crystal  system  theory  remark  length of the newly formed In–O bond in the product [Å]
4H-SiC(0001) with 1 ML OH (one per top Si)  reaction O-H* + InMe3 → O-InMe2* + CH4 (first ligand exchange), in-plane supercell area of 0.98 nm²  r2SCAN+rVV10  on the hexagonally stacked one of this polytype's two terraces  2.11